When a boron-on-zinc substitution (site 3 of 3) in ordered AgCd0.5Zn1.5GaS4 (P1, #1) (1 in 6) is calculated with HSE06 hybrid DFT, the calculated widest gap near the Fermi level is 2.385 eV and the calculated gap between filled and empty levels is 0.000 eV.
When neutral interstitial selenium in AgScSe2 (R3m, #160) (28-atom cell) is calculated with HSE06 hybrid DFT, the calculated widest gap near the Fermi level is 1.726 eV and the calculated gap between filled and empty levels is 1.726 eV.
We ran LC-ωPBE on the neutral oxygen vacancy (next to 2 Mg, 1 Sn and 1 Zn) in ordered Mg1.5Zn0.5SnO4 (Imm2, #44) (28-atom cell) and found that its calculated widest gap near the Fermi level is 7.630 eV and its calculated gap between filled and empty levels is 7.630 eV.
When the neutral carbon vacancy (site 2 of 3) in C6Si5Sn (P-4m2, #115) (48-atom cell) is calculated with r2SCAN meta-GGA (remark: doubtful), the calculated widest gap near the Fermi level is 0.847 eV.